Computed values

Calculations on Ag$_3$GaIn$_2$Te$_6$ (C2) with AM05 (remark: doubtful: it includes the strain energy of another functional's geometry) yield a ΔH$_{mix}$ relative to AgGaTe$_2$ (P$\bar{4}$m2) and AgInTe$_2$ (P$\bar{4}$m2) of -0.519 meV/atom.